Computed values

Compound & Case & Theory & Remark & Bader charge of the attacked Ca [e] & Bader charge of the leaving O [e] \\
\hline
CaMgSi$_{2}$O$_{6}$ with an amorphous structure & reaction Ca-O + H2O → Ca-OH + H-O of one molecule with one Ca-O bond, at one 2.45 Å bond picked for a low transition state and for a low product, with the attacked Ca bonded to 5 O, and the leaving O to 1 Si, 1 Mg and 1 Ca at angles of 98° and 137° to the bond, before the molecule comes & r²SCAN+rVV10 & a learned potential made the glass & 1.66 & -1.62 \\